Computed values

r2SCAN gives a Zn atom (bonded to 4 O and 1 H; to 5 O without the defect; 2.15 Å from the defect) at an O vacancy holding one H (charge +1; as H on metal; the missing O was bonded to 1 In, 2 Ga and 1 Zn; nearest metals Ga at 1.8 Å, Zn at 2.1 Å, In at 2.3 Å, Ga at 2.3 Å and Ga at 3.4 Å) in am-InGaZnO₄ (remark: such values missed their lab check; a learned potential made the glass) a quadrupole coupling C_Q of ⁶⁷Zn of 29.1 MHz and a field-gradient asymmetry η of 0.18.

r2SCAN gives a Zn atom (bonded to 4 O; 3.24 Å from the defect) at interstitial H (charge -1; as a hydroxyl; nearest metals Zn at 2.6 Å, In at 2.7 Å, In at 2.7 Å, Zn at 2.9 Å and In at 2.9 Å) in amorphous In-Ga-Zn oxide (In:Ga:Zn = 2:1:2) (remark: such values missed their lab check; a learned potential made the glass; it may ionize in a larger cell; metals trap two of the electrons, and in HSE06 such forms are almost never as stable as charge +1) a quadrupole coupling C_Q of ⁶⁷Zn of 18.5 MHz and a field-gradient asymmetry η of 0.72.